Computed values

intermetallic Nb2WAl3 in R-3m was studied in DFT-HSE06, where its E_form equals -0.24 eV/atom.
Mg2Hg4Se5S in Cm was studied in DFT-r2SCAN, where its E_form equals -0.66 eV/atom.
gold antimonide (Au2Sb) in Fm-3m was studied in SevenNet-l3i5 (machine-learned potential), where its E_form equals 0.09 eV/atom.
Sb4GaNAs4 in I-4 was studied in DFT-r2SCAN, where its E_form equals 0.23 eV/atom.
Ga5AlP4As2 in P3m1 was studied in PET-OMat-S (machine-learned potential), where its E_form equals -0.26 eV/atom.
Ga5Al3TeSe7 in P3m1 was studied in HSE06+D3(BJ), where its E_form equals -0.66 eV/atom.
Within DFT-r2SCAN, intermetallic MoTaNb2W4 in C2/m is found to have an E_form of -0.08 eV/atom.
Within DFT-HSE06, SnGeSeTe in P4mm is found to have an E_form of -0.21 eV/atom.
indium zinc zirconium nitride (In2ZnZrN4) in Pm was studied in WC (remark: doubtful: it includes the strain energy of another functional's geometry), where its E_form equals -0.43 eV/atom.
Zn6SSeTe4 in P3m1 was studied in DFT-r2SCAN, where its E_form equals -0.63 eV/atom.
Within DFT-PBEsol, InTeS in Cmcm is found to have an E_form of -0.34 eV/atom.
magnesium cadmium mercury sulfide (Mg2CdHg4S7) in R3m was studied in PET-OMat-S+D3(BJ) (machine-learned potential), where its E_form equals -0.63 eV/atom.
Within r2SCAN-L, InSb3STe5 in Cm (remark: doubtful: it includes the strain energy of another functional's geometry) is found to have an E_form of -0.20 eV/atom.
Within OFR2, intermetallic LaHf2Al4 in I4/mmm is found to have an E_form of -0.39 eV/atom.
HfIrAu2 in P4/mmm was studied in rSCAN, where its E_form equals -0.39 eV/atom.
cadmium zinc oxide (CdZn3O4) in R3m was studied in DFT-PBEsol, where its E_form equals -1.32 eV/atom.
Within PET-OMAD-S (machine-learned potential), Sc2S2Te in Immm is found to have an E_form of -1.71 eV/atom.
Within TPSS, magnesium hafnium oxide (MgHfO3) in R3c is found to have an E_form of -3.27 eV/atom.
Within LDA+SOC, gold tin arsenide (AuSnAs) in P3m1 (remark: doubtful: it includes the strain energy of another functional's geometry) is found to have an E_form of -0.05 eV/atom.
Within DFT-r2SCAN, Ga4AsPSb2 in I-4 is found to have an E_form of -0.34 eV/atom.
Within OFR2, Hf2MoTiN2 in Amm2 is found to have an E_form of -1.21 eV/atom.
Within PET-OMAD-S (machine-learned potential), Ba4Hg2BiAsSb2 in Pm is found to have an E_form of -0.81 eV/atom.
indium tin bromide (InSnBr3) in C2/m was studied in r2SCAN+SOC, where its E_form equals -0.89 eV/atom.
Within r2SCAN+D3(BJ)-ATM, Al5PAs3Sb in Imm2 is found to have an E_form of -0.53 eV/atom.
titanium lead silicide (Ti10PbSi) in C2/m was studied in DFT-HSE06, where its E_form equals -0.15 eV/atom.
Within MS1, Al2B3As3Sb2 in Imm2 (remark: doubtful: it includes the strain energy of another functional's geometry) is found to have an E_form of 0.12 eV/atom.
Within PET-OMAD-S (machine-learned potential), Sn6SeTe5 in C2/m is found to have an E_form of -0.32 eV/atom.
AgAlGeSe3S in P1 was studied in DFT-PBEsol, where its E_form equals -0.47 eV/atom.
Within OFR2, intermetallic SrNiAuAg in R3m is found to have an E_form of -0.19 eV/atom.
Within MACE-MPA-0 (machine-learned potential), LaRuBN in P4/nmm is found to have an E_form of -0.97 eV/atom.
TiTaWAl in Pmmm was studied in rMS-RPBEl, where its E_form equals -0.12 eV/atom.
Within MACE-MPA-0 (machine-learned potential), AgCuIn2SeSTe2 in P1 is found to have an E_form of -0.36 eV/atom.